Compound & Space group & Case & Theory & Remark & Defect formation energy at mid-gap [eV] & q minimizing the formation energy E$_{f}$(q) at E$_{F}$ = E$_{g}$/2 above the VBM [e] \\
\hline
bixbyite In2O3 & Ia-3 & Bi on In's site, on the 24d site with 6 O neighbours at a mean 2.19 Å, with the pure elements as reservoirs & r²SCAN with HSE06 band edges & not checked against measurements & 1.12 & 2 \\